First-principles data

Task: estimate the r2SCAN result for Be<sub>2</sub>KBO<sub>3</sub>F<sub>2</sub> (R32, rhombohedral).
Answer: CBM effective mass 0.58 mₑ